Formula, Space group, System, Functional, Result
tetragonal Hf2Pd, No. 139, lattice parameters set to Hf2Au values, PBEsol, "resistivity times mean free path, ρλ (in the basal plane) 14.14 10⁻¹⁶ Ω m²; resistivity times mean free path, ρλ (along c) 9.162 10⁻¹⁶ Ω m²"
trigonal Cd6S5Se, No. 156, -, PET-MAD-S 1.6 (machine-learned potential), elastic constant C44 12.58 GPa; Poisson's ratio (Hill average) 0.384; longitudinal speed of sound in a polycrystal 4.007 km/s; transverse speed of sound in a polycrystal 1.742 km/s; elastic Debye temperature 197.9 K